DFT results

As measured, In2O3 (Ia-3) has an ionisation energy of 8.15 eV. According to r2SCAN+D4, the (0001) surface of corundum-type In2O3 (R-3c) (9.7 Å film) has a VBM depth below vacuum of 6.54 eV.
According to DFT-PBEsol, a (11-20)-oriented surface of rhombohedral LiNbO3 (R3c, no. 161) (5.1 Å thick film) has a VBM depth below vacuum of 6.36 eV.
When TiN (Fm-3m) is measured, the work function is 3.74 eV (approximate value). At the DFT-PBE level, a (110)-oriented surface of δ-TiN (6.0 Å thick film) shows an E_vac − EF of 3.30 eV.
At the DFT-PBE level, a Ga_Cd center (next to 4 Se) in HgCd3S2Se2 (P3m1, no. 156) (sublattice concentration 1/12) shows a theoretical largest gap near EF of 0.223 eV and a theoretical energy gap between occupied and unoccupied states of 0.000 eV.